Compound	Symmetry	Case	Method	Remark	Result
MgO	Fm-3m	vacancy of Mg, charge 0, spin 1, about D4h symmetry, nucleus: Mg with 6 O at 2.04 to 2.14 Å, 2.14 Å from the atom with the most spin, mean of 8 alike	DD-PBE0 on HSE06 geometries	HSE06, which gave the structure, may spread the hole too far	²⁵Mg nuclear quadrupole coupling constant 3.99 MHz; spin density integrated over the atom's Voronoi cell -0.005 electrons
α-quartz SiO2	P3221	Mg on Si's site, charge -1, spin 1/2, about C1 symmetry, nucleus: Mg with 4 O at 1.84 to 2.01 Å, part of the defect, 2.01 Å from the atom with the most spin	HSE06	HSE06, which gave the structure, may spread the hole too far	²⁵Mg nuclear quadrupole coupling constant 18.1 MHz; η 0.31; spin density integrated over the atom's Voronoi cell -0.007 electrons; s-orbital spin population in the atom's PAW sphere -0.001 electrons; l = 1 component of the spin population in the atom's PAW sphere -0.002 electrons; N_d↑ − N_d↓ in the atom's PAW sphere -0.001 electrons